* Al_Si substitution at the CSL Σ5 (310)[001] symmetric tilt boundary in CaF2-structured NiSi₂, A = 0.92 nm² per solute: r2SCAN (remark: not checked against measurements) energy change on moving the solute from a substitutional site in bulk NiSi₂ to the most stable segregation site 0.03 eV
* S substituting for Ni at the metastable form of the coincidence interface of Si-terminated NiSi2(111) with O-terminated α-quartz SiO2(0001), solute on an Ni site 1.2 Å from the interface, one per 0.88 nm², 7:4 cell match, 19.1° rotation, SiO₂ strain 2.4% and 2.4%: r2SCAN (remark: not checked against measurements; an idealized interface, with no sites tried inside the SiO2; the partner has distorted; the clean interface may be only metastable; the solute relaxes over 1 Å off that site) solute binding energy relative to a substitutional site in bulk NiSi₂, negative if bound -3.78 eV
* Si substituting for Ni at the coincidence interface of Si-terminated NiSi2(111) with Ta-terminated WC-type TaN(0001), antisite areal density 1/0.88 nm⁻², 7:12 coincidence-site supercell, twisted by 10.9°, with -1% and -1% strain on TaN: RPBE (remark: not checked against measurements; an idealized interface, with no sites tried inside the TaN) energy change on moving the solute from a substitutional site in bulk NiSi₂ to the most stable segregation site -0.96 eV
* Si substituting for Ni at the metastable form of the coincidence interface of Si-terminated NiSi2(111) with N-terminated TiN(111), Ni-site antisite 2.3 Å from the interface, one per 0.88 nm², 7:12 cell match, 10.9° rotation, TiN strain -2.8% and -2.8%: r2SCAN (remark: not checked against measurements; an idealized interface, with no sites tried inside the TiN; the clean interface may be only metastable) solute binding energy relative to a substitutional site in bulk NiSi₂, negative if bound -1.04 eV